Simulation summary

r2SCAN+rVV10 predicts that a neutral S atom on Si's site in H-covered Si(001)-2×1, strained by −3.0% in its plane (2.22 nm² cell) (remark: a carrier lies partly on the slab's underside; includes a rearrangement of the surface) has a mean length of the S atom's bonds to the host (in the top atomic layer) of 2.29 Å, a mean length of the S atom's bonds to the host (in the second atomic layer) of 2.25 Å and a mean length of the S atom's bonds to the host (in the third atomic layer (under a dimer row)) of 2.25 Å.